First-principles data

Calculations on Ag₂InPdSr in Imm2 with r²SCAN yield an electric field gradient Vzz at Sr of 4.44 ×10²¹ V/m², an EFG asymmetry (Sr) of 0.24, an abs(CQ) for Sr of 32.7 MHz, a max. NQR freq. (Sr) of 5.43 MHz, an electric field gradient Vzz at Pd of -5.83 ×10²¹ V/m² and an EFG asymmetry (Pd) of 0.73.
Calculations on Rb3La2PuSe6 in C2/m with r²SCAN+rVV10 yield a density of states effective mass for electrons of 13 m_0, a conduction-band effective DOS at 300 K of 1.2e+21 cm^-3, a splitting between the lowest CB and the next like-spin CB of 0.00 eV, an E_CBM(opposite spin) − E_CBM of 0.66 eV, a hole density-of-states effective mass of 15 m_0 and an effective DOS Nv (T = 300 K) of 1.5e+21 cm^-3.